{"formula": "In2ZnI4", "sg": "#4", "xc": "r²SCAN+rVV10", "net magnetic moment [μB per atom]": 0.0}
{"formula": "CsGe4(SeH)3Se7", "sg": "R3", "xc": "r²SCAN+rVV10", "volume [Å³ per atom]": 31}
{"formula": "Mo2Tb2C3", "sg": "#12", "xc": "r2SCAN meta-GGA", "remark": "4f levels left out", "calculated band gap [eV]": 0.0}
{"formula": "Co3PuB2", "sg": "#191", "xc": "r2SCAN meta-GGA", "volume [Å³ per atom]": 11}
{"formula": "PbIn", "sg": "#166", "xc": "PBEsol with the coupling to phonons, with spin-orbit coupling", "Sommerfeld coefficient γ, with spin-orbit coupling [mJ/(mol K²)]": 5.34}
{"formula": "Li2Sb", "sg": "P-62m", "xc": "r2SCAN meta-GGA", "formation energy [eV per atom]": -0.7}
{"formula": "RbPbCO3F", "sg": "#187", "xc": "DD-r²SCANH with spin-orbit coupling", "excess of the least direct gap over the band gap by DD-r2SCANH [eV]": 0.00}
{"formula": "hexagonal OsB", "xc": "DFT (PBEsol)", "phonon-limited resistivity at 300 K along the best direction [μΩ cm]": 6.36, "ratio of the highest to the lowest resistivity by direction": 1.94, "resistivity at 300 K of a square wire 8 nm wide [μΩ cm]": 13.3}
{"formula": "HgRb2F4", "sg": "#139", "xc": "r2SCAN meta-GGA", "formation energy [eV per atom]": -2.4}
{"formula": "OsK2ONI5", "sg": "#62", "xc": "r²SCAN+rVV10", "net magnetic moment [μB per atom]": 0.0}
{"formula": "AlCd2Li2", "sg": "#166", "case": "compare: elements", "xc": "DFT-LDA", "volume in LDA [Å³ per atom]": 16.59, "formation energy in LDA [eV per atom]": -0.232}
{"formula": "In3CuTl2S6", "sg": "#160", "xc": "r²SCAN, of the electrons alone, at long wavelengths", "refractive index": 3.117, "birefringence": 0.196}
{"formula": "CuSr2SbI2", "sg": "#160", "xc": "HSE06 hybrid DFT", "calculated least direct gap [eV]": 2.04}
{"formula": "LuTe", "sg": "#194", "xc": "r²SCAN+rVV10", "width of the hyperbolic range of photon energy [eV]": 0.00, "chroma C*": 26, "lightness L*": 73, "redness a*": 7, "yellowness b*": 25, "least plasma energy over polarisations [eV]": 2.65}
{"formula": "LiBH4", "sg": "#198", "measured": "LiBH4 (orthorhombic, Pnma): density = 0.66 g/cm³", "xc": "rev-vdW-DF2", "density [g/cm³]": 0.75, "energy above competing phases [meV/atom]": 12}
{"formula": "SnN2H6Br2", "sg": "#5", "xc": "r²SCAN+rVV10", "formation energy [eV per atom]": -0.5}
{"formula": "TlPbOF", "sg": "Pmc21", "xc": "r2SCAN meta-GGA", "electronic permittivity": 5.36}
{"formula": "SrS2C2N2", "sg": "#12", "xc": "G0W0 from r²SCAN, before the exciton", "calculated band gap by G0W0, before the exciton [eV]": 5.97}
{"formula": "Hg5Ca7O6Br12", "sg": "#6", "xc": "HSE06, on the structure from r²SCAN+rVV10", "electronic permittivity in HSE06": 3.59}
{"formula": "CdZr3C", "sg": "#63", "xc": "r²SCAN+rVV10", "volume [Å³ per atom]": 19}
{"formula": "GaLaN2", "sg": "#122", "xc": "HSE06 hybrid DFT", "formation energy [eV per atom]": -0.8}
{"formula": "KB2F7", "sg": "#7", "xc": "HSE06 hybrid DFT", "calculated least direct gap [eV]": 10.94}
{"formula": "CaAgF3", "sg": "#161", "xc": "the Bethe-Salpeter equation (on r²SCAN's bands)", "binding energy of the lowest singlet exciton by the Bethe-Salpeter equation [eV]": 1.760, "height of the lowest singlet exciton above the lowest triplet [meV]": 425.4}
{"formula": "KYSe2O6", "sg": "#62", "xc": "r2SCAN meta-GGA", "net magnetic moment [μB per atom]": 0.0}
{"formula": "BeSn4O2(BO3)2", "sg": "P-4", "xc": "r²SCAN with independent particles and HSE06's gap, where absorption reaches 1 per μm", "photon energy at which absorption reaches 1 per μm [eV]": 2.16}
{"formula": "GaBrCl", "sg": "#12", "xc": "r²SCAN+D4", "density [g/cm³]": 3.46}
{"formula": "InLaBa2N", "sg": "#63", "xc": "r²SCAN, from the Fermi surface", "mean plasma frequency [eV]": 2.49}
{"formula": "NF8Br", "sg": "#8", "xc": "r²SCAN+D4", "density [g/cm³]": 2.78, "energy above competing phases [meV/atom]": 9}
{"formula": "La2CaTe4", "sg": "#122", "xc": "DD-r²SCANH with spin-orbit coupling", "excess of the least direct gap over the band gap by DD-r2SCANH [eV]": 0.00}
{"formula": "SnPd", "sg": "#221", "case": "wavelength: 633, thickness: 10", "xc": "DFT (PBE)", "chroma C*": 12, "share of sunlight that a flat surface absorbs [%]": 28, "share of daylight that a film 10 nm thick passes [%]": 37, "width of the hyperbolic range of photon energy [eV]": 0.00}
{"formula": "Pt2Sr3Ba", "sg": "#160", "xc": "DFT (PBEsol)", "resistivity at 300 K of a square wire 8 nm wide [μΩ cm]": 70.1}
{"formula": "Pb2SrCl6", "sg": "#157", "xc": "r²SCAN+rVV10", "density [g/cm³]": 5.20, "energy above competing phases [meV/atom]": 9, "cohesive energy [eV/atom]": 3.72}